A neutral carbon interstitial in Ni₇B₃ in P6₃mc, no. 186 (periodic cell with 40 atoms) was studied in r2SCAN+rVV10, where its D(E) averaged from about 0.4 eV below to about 0.4 eV above EF equals 0.504 states/eV per atom.

A neutral cobalt interstitial in CoHfF₆ in Fm3̄m, no. 225 (periodic cell with 32 atoms) was studied in DFT-PBEsol, where its D(E) averaged from about 0.4 eV below to about 0.4 eV above EF equals 0.611 states/eV per atom, its spin polarization near EF equals -99.93 %, its total spin magnetic moment of the cell equals 13 μ_B and its max. atomic spin moment ms equals 2.431 μ_B.

Niobium-site tantalum (site 2 of 4) in NbGeC₂ in P3m1, no. 156 (dopant: Ta, 25%) was studied in optB88-vdW, where its D(E) averaged from about 0.4 eV below to about 0.4 eV above EF equals 0.325 states/eV per atom.

A neutral Sn-on-Nb antisite (next to 6 Sn and 8 V) in Nb3V4Sn2 in P-3m1 (36-atom cell) was studied in SOGGA, where its D(E) averaged from about 0.4 eV below to about 0.4 eV above EF equals 1.003 states/eV per atom.

The neutral tantalum vacancy in TaNbC₂ in P4/nmm, no. 129 (periodic cell with 32 atoms) was studied in r2SCAN-L, where its D(E) averaged from about 0.4 eV below to about 0.4 eV above EF equals 0.320 states/eV per atom.

Within r2SCAN+rVV10, tantalum-site tin (6-fold site) in ZrTa₄C₃ in P6₃/mmc, no. 194 (dopant: Sn, 12.5%) is found to have a D(E) averaged from about 0.4 eV below to about 0.4 eV above EF of 0.486 states/eV per atom.

Within DFT-PBEsol, indium-site aluminum (site 2 of 3) in In₃B₃P₅As in P3m1, no. 156 (sublattice concentration 1/9) is found to have a D(E) averaged from about 0.4 eV below to about 0.4 eV above EF of 0.138 states/eV per atom.

CaF2-type nickel disilicide was studied in HSE12s, where its D(E) averaged from about 0.4 eV below to about 0.4 eV above EF equals 0.254 states/eV per atom.

Zr₂GaC in R3̄m, no. 166 was studied in DFT-HSE06, where its D(E) averaged from about 0.4 eV below to about 0.4 eV above EF equals 0.263 states/eV per atom.

Within DFT-HSE06, lanthanum-site barium in La₂Ir₂Cu in C2/m, no. 12 (sublattice concentration 1/12) is found to have a D(E) averaged from about 0.4 eV below to about 0.4 eV above EF of 0.423 states/eV per atom.

Within r2SCAN+SOC, a neutral argon interstitial in Ba₅InGa₂ in I4/mcm, no. 140 (periodic cell with 32 atoms) is found to have a D(E) averaged from about 0.4 eV below to about 0.4 eV above EF of 0.953 states/eV per atom.

The neutral tungsten vacancy in a sheet of TaWS₃Se (periodic cell with 36 atoms) was studied in DFT-HSE06, where its D(E) averaged from about 0.4 eV below to about 0.4 eV above EF equals 0.282 states/eV per atom.

A neutral selenium-on-tungsten antisite defect in TaWS₂Se₂ in P3m1, no. 156 (periodic cell with 24 atoms) was studied in r2SCAN+D3(BJ), where its D(E) averaged from about 0.4 eV below to about 0.4 eV above EF equals 0.439 states/eV per atom.

A neutral platinum interstitial in ScPtZn in Cmcm, no. 63 (periodic cell with 36 atoms) was studied in DFT-HSE06, where its D(E) averaged from about 0.4 eV below to about 0.4 eV above EF equals 0.366 states/eV per atom.

Within r2SCAN+SOC, ScTiNi in P6̄2m, no. 189 is found to have a D(E) averaged from about 0.4 eV below to about 0.4 eV above EF of 0.774 states/eV per atom.

CaY₂Al₉ in R3̄m, no. 166 was studied in BLYP, where its D(E) averaged from about 0.4 eV below to about 0.4 eV above EF equals 0.463 states/eV per atom.

Within r2SCAN+D3(BJ)-ATM, a neutral Pt vacancy in CaPtZnAl2 in I4mm (25-atom cell) is found to have a D(E) averaged from about 0.4 eV below to about 0.4 eV above EF of 0.451 states/eV per atom.

Within SCAN, a neutral In vacancy in Cr6InSi in Pm-3 (32-atom cell) is found to have a D(E) averaged from about 0.4 eV below to about 0.4 eV above EF of 0.749 states/eV per atom.

The neutral silicon vacancy (next to 4 Hf, 1 Nb and 4 Si) in HfTiNbSi₆ in Cm, no. 8 (periodic cell with 36 atoms) was studied in DFT-PBEsol, where its D(E) averaged from about 0.4 eV below to about 0.4 eV above EF equals 0.646 states/eV per atom.

Ta substituting for Sc in ScHfIr2 in P4/mmm (1 in 8) was studied in r2SCAN-L (remark: doubtful), where its D(E) averaged from about 0.4 eV below to about 0.4 eV above EF equals 0.663 states/eV per atom.

The neutral nickel vacancy in Y₅NiPb₃ in P6₃/mcm, no. 193 (periodic cell with 36 atoms) was studied in SG4, where its D(E) averaged from about 0.4 eV below to about 0.4 eV above EF equals 0.734 states/eV per atom.

Ge substituting for Cu (site 1 of 2) in Cu3Al in Pmmn (1 in 24) was studied in HISS, where its D(E) averaged from about 0.4 eV below to about 0.4 eV above EF equals 0.222 states/eV per atom.

Within HISS, Sr4Sn2Bi5 in P-1 is found to have a D(E) averaged from about 0.4 eV below to about 0.4 eV above EF of 0.383 states/eV per atom.

Within HISS, yttrium-site scandium (6-fold site) in YNi₃Ga₂ in P6/mmm, no. 191 (sublattice concentration 1/6) is found to have a D(E) averaged from about 0.4 eV below to about 0.4 eV above EF of 0.385 states/eV per atom.